Simulation summary

1. KPb2Mg2V3O12 (I41/acd): r2SCAN+U formation energy -2.4 eV/atom
2. ScNbO4 (P21/c): HSE06 hybrid DFT formation energy -3.2 eV/atom